First-principles data

(100)-oriented germanium with a bare surface of tilted dimers in p(2×2) periodicity, etch step COF2(g) → COF (on 1 Ge) + F (on 1 Ge) (COF2 breaking its C-F bond), 1.28 nm² supercell / rev-vdW-DF2//r2SCAN+rVV10 (remark: not checked against measurements; the path starts from an adduct; the saddle covers only a later part of the step; the saddle covers only part of the step) / energy barrier for the reverse reaction 1.47 eV